First-principles data

With optB88-vdW, we obtain for the tungsten chromium oxide WCrO6 in #38 a V/N of 13.8 Å³ per atom.
With PBE, we obtain for HfSi2O6 in C222 (remark: doubtful) a directional harmonic mean hole mass ⟨1/mh*⟩⁻¹ of 1.984 m_e.
Calculations on Hf4ZrCN4 in #160 with PBE yield a lattice parameter a of 3.234 Å, a cell length c of 39.56 Å, a density of 12.14 g cm⁻³ and a ⟨dNN⟩ of 2.273 Å.
With PBE, we obtain for the Ni-Cu-Zn compound NiCu2Zn in #123 (-0.8% uniaxial deformation along [110]) an average DOS within approximately ±0.2 eV of the Fermi level of 0.289 states/eV per atom, an average electron speed at the Fermi level of 6.155 10⁵ m/s, an energy difference ΔE with respect to the unstrained lattice of 0.481 meV per atom and a uniaxial stress σ (positive in tension) of -1.492 GPa.
Calculations on GeSi5 in #156 with r2SCAN (remark: doubtful: it includes the strain energy of another functional's geometry) yield a formation enthalpy of 0.01 eV/atom.
Calculations on the tantalum niobium phosphide Ta2NbP3 in #164 with PET-OMat-S (machine-learned potential) yield an elastic constant C44 of 117.0 GPa, a νH of 0.319, an isotropic aggregate VP of 5.408 km s⁻¹, a shear sound speed (polycrystalline) of 2.787 km s⁻¹ and a Debye temperature from elastic constants of 366.6 K.
Calculations on ZrO2 in P42/nmc (-3.6% biaxial strain in the (110) plane) with HSE06@PBE yield a calculated direct gap Eg,dir of 5.825 eV. Experimentally, ZrO2 (tetragonal, P42/nmc) has a smallest direct gap of 5.87 eV (film, nanostructure, 5 nm layers in Al2O3 nanolaminate, Al2O3 absorption subtracted, optical transmission and reflection).
With optB88-vdW, we obtain for Sn2Pt2S7Se in Cm an electron band mass of 0.52 m_e.
Calculations on LuTiSeO6 in #149 with MACE-MPA-0 (machine-learned potential) yield a V/N of 12.0 Å³ per atom.
Calculations on Mn3Co3S8 in R-3m with PBEsol yield an average DOS within approximately ±0.4 eV of the Fermi level of 0.625 states/eV per atom, a DOS spin polarization near EF of 10.32 % and a maximum site-projected spin moment of 2.714 μB.
With PBEsol, we obtain for CaCu2O4 in I41/a (-1.5% biaxial strain in the (001) plane) an electron band mass of 2.68 m_e.
Calculations on CHf2O6 in #21 with mBJ yield a calculated energy gap of 6.65 eV.